DFT results

## Hf2SnPtTe8 (P3m1, #156)
optB86b-vdW results
density of states within about 0.4 eV of the Fermi level: 0.338 states/eV per atom

## CrFe2Pd2 (Fmmm, #69)
rMS-RPBEl results
remark: doubtful
density of states within about 0.4 eV of the Fermi level: 0.786 states/eV per atom
spin polarisation near the Fermi level: -31.01 %
largest spin moment on one atom: 3.018 μB

## Sr3CaRh6Mg2 (R3m, #160)
TPSS results
remark: doubtful: the average over energy may be far from the value at the Fermi level itself, and can even change the other way
density of states within about 0.4 eV of the Fermi level: 0.918 states/eV per atom

## Y2ScPt6Pd3 (C2/m)
HSE results
density of states within about 0.4 eV of the Fermi level: 0.484 states/eV per atom

## Fe6AlGaGe4 (Immm)
r²SCAN results
density of states within about 0.4 eV of the Fermi level: 0.444 states/eV per atom
spin polarisation near the Fermi level: -19.73 %
highest zone-centre vibration of the computed cell: 379.8 cm⁻¹
largest spin moment on one atom: 2.254 μB
energy of mixing from Fe3GaGe2 and Fe3AlGe2 in the P6/mmm structure: -0.881 meV/atom

## Sc3SiO (Pm-3m)
rMS-RPBEl results
density of states within about 0.4 eV of the Fermi level: 0.886 states/eV per atom

## Si2GeP4 (Imma, #74)
r²SCAN results
density of states within about 0.4 eV of the Fermi level: 0.360 states/eV per atom
highest zone-centre vibration of the computed cell: 440.1 cm⁻¹
energy of mixing from Ge3P4 and Si3P4 in the Fd-3m structure: 27.54 meV/atom

## Ag2ZnGeTe4 (I-42m, #121)
MS-PBEl results
density of states within about 0.4 eV of the Fermi level: 0.181 states/eV per atom